Calculated properties

| compound | system | theory | result |
|---|---|---|---|
| one Ag atom on free-standing graphene with a six-atom hole (one ring) whose 6 rim atoms each carry one F | where it lands, in a periodic sheet of 72 atoms | r2SCAN+rVV10 | work function on the adatom side of the sheet 4.30 eV |
| an adlayer of atomic Cl on Si-terminated C49-TiSi2(021) (axes a < c < b) | 1.36 nm² cell | rev-vdW-DF2 | eΦ at an adsorbate coverage of 7.4 per nm² 5.59 eV; q$_{Bader}$ per adsorbate (average, 7.4 nm⁻²) -0.70 e |